DFT results

Sr2MgSn2O7 (P-421m, no. 113) by r²SCAN (remark: doubtful) => mh* (harmonic average over directions) 1.403 m_0
Cs2SnCdI6 (P4/m, no. 83), (100) in-plane biaxial strain of +0.75% by PBE => average volume per atom 46.5 A^3/atom
Cd2MgS2Se (P3m1, no. 156) by PBE+D3(BJ) => computed minimum vertical band gap 1.117 eV
beta-quartz SiO2, (0001) in-plane biaxial strain of +3% by non-SCC DFTB (tight binding) => strain energy per atom 10.02 meV/atom, mean biaxial stress (tension positive) 4.130 GPa
AgCu2Al (P-6m2) by PBEsol => lowest zone-center optical phonon frequency (negative if imaginary) 76.61 cm-1
AlSe, ultrathin sheet, uniaxial Δa/a0 = +1.5% at fixed transverse dimensions, with a the shortest lattice vector by r²SCAN => electron effective mass m* 0.34 m_0
Cu4PAs (P4mm, no. 99) by MACE-MPA-0 (machine-learned potential) => lowest zone-center optical phonon frequency (negative if imaginary) 48.28 cm-1
Ta4TiN5 (P-6m2, no. 187) by PET-OMat-S (machine-learned potential) => bulk modulus K 320 GPa